DFT (PBEsol) gives CrOsRu4V6 (Immm) an energy of formation of -0.26 eV/atom.